Crystal; System; Functional; Result
intermediate in the aqueous cleavage of the Si-N bond of Si(NHSiH3)3-NH2 (a cluster model of silicon nitride) by water (helped by H2PO4⁻); "3 further explicit waters, etchant at 1 mol/L, associative path; at this point: adduct"; B3LYP-D4/C-PCM; "Si–N_LG distance (LG: leaving group) 2.113 Å; length of the new Si-O bond 1.692 Å; angle subtended at the central atom by the added group and the leaving group 86 degrees"
fourth transition state in the aqueous cleavage of the Si-N bond of Si(NH2)2F-NHSiH3 (a cluster model of silicon nitride) by F⁻; "2 further explicit waters, etchant at 1 mol/L, associative path; at this point: H transfer"; B3LYP-D4/C-PCM; "Si–N_LG distance (LG: leaving group) 1.963 Å; modulus of the imaginary frequency ω_i 955 cm⁻¹"
aqueous species Si(NHSiH3)(NH2)2–NH2; before any attack on the bond shown by the dash; B3LYP-D4/C-PCM; Si–N_LG distance (LG: leaving group) 1.720 Å
IM2 along the aqueous-phase pathway for Si–N bond breaking by the NH2O⁻ anion in the Si(NHSiH3)2(OH)-NHSiH3 cluster model of silicon nitride; "3 further explicit waters, etchant at 1 mol/L, associative path; at this point: adduct"; B3LYP-D4/C-PCM; Si–N_LG distance (LG: leaving group) 1.990 Å